Calculated properties

Within optB88-vdW//r²SCAN+rVV10, the reaction MoO2Cl2 → MoO2Cl* + Cl* at a full inhibitor layer of methanesulfonic acid (bound by MeSO3H → CH3SO3* + ½ H2; 5.6 per nm²) on clean (100) surface of TiN (1.78 nm² cell) (remark: not checked against measurements; from a constrained structure, not a true saddle; its electronic state is in doubt) is found to have a transition-state level, with the zero of energy at the separated reactants of 4.49 eV, an energy barrier with respect to the adsorbed state of 5.00 eV and a ΔE_TS, inhibited minus uninhibited surface, each at its best site of 7.97 eV.
Within transition-state theory on HSE06-D3(BJ)//r²SCAN+rVV10, the reaction MoCl5 → MoCl4* + Cl* at a full inhibitor layer of trimethoxy(propyl)silane (bound by Si(nPr)(OMe)3 + H* → SiC5H13O2* + CH4O; 2.5 per nm²) on a-HfO2 with a surface OH coverage of 6.7 per nm² (1.19 nm² cell, gas at 10 Pa) (remark: not checked against measurements; from a constrained structure, not a true saddle; one patch of a glass that a learned potential made; with estimated vibrations) is found to have a log10 of the reaction probability per surface collision at 400 °C of -9.9.
Within transition-state theory on HSE06-D3(BJ)//r²SCAN+rVV10, the reaction HfCl4 → HfCl3* + Cl* (opening one of the surface's Si-O bonds) on amorphous SiO2 dried to 1.4 free OH per nm², with strained Si atoms exposed (1.45 nm² cell, gas at 10 Pa) (remark: r2SCAN+rVV10 missed its lab check on sticking probabilities; a higher saddle may lie on the way; one patch of a glass that a learned potential made; the slab has a lower form) is found to have an activation energy of the reaction from the adsorbed state, from the local Arrhenius slope at 250 °C of 0.25 eV, a log10 k_fwd (k_fwd in s⁻¹, adsorbed reactant) at 250 °C of 10.4, a log10 k_r (reverse reaction, k_r in s⁻¹) at 250 °C of -8.0 and a log10 of the reaction probability per surface collision at 250 °C of 0.0.
Within optB88-vdW//r²SCAN+rVV10, the reaction [C6H5N]H* + SiH3(NSi2H6) → [C6H5N]SiH3* + disilazane at a full inhibitor layer of aniline (bound by aniline → C6H6N* + ½ H2; 2.7 per nm²) on clean W(110) (1.48 nm² cell) (remark: not checked against measurements; other bonds change too) is found to have an E(adsorbed products) − E(separated reactants) of -1.22 eV and an energy of the separated products relative to the separated reactants of -0.49 eV.
The reaction Hf(MeCp)2Me2 → HfC7H10* + C6H7* + CH3* (in which further bonds part too; Hf(MeCp)2Me2 = dimethylbis(methylcyclopentadienyl)hafnium) on clean Ru(0001) (1.57 nm² cell) was studied in RPBE//r²SCAN+rVV10 (remark: r2SCAN+rVV10 missed its lab check on barriers; a higher saddle may lie on the way; a lower path may exist; other bonds change too; the adsorbed molecule has a nearly broken bond; the saddle may be that of another motion), where its energy barrier with respect to the adsorbed state equals -0.03 eV.
Within transition-state theory on optB88-vdW//r²SCAN+rVV10, HfCl4 adsorbed on a full inhibitor layer of phenol (bound by phenol → C6H5O* + ½ H2; 4.7 per nm²) on clean Cu(111) (1.48 nm² cell) (remark: not checked against measurements; with estimated vibrations) is found to have a log10 of the rate coefficient for molecular desorption in s⁻¹ at 150 °C of 11.6 and a log10 of the rate coefficient for molecular desorption in s⁻¹ at 250 °C of 12.5.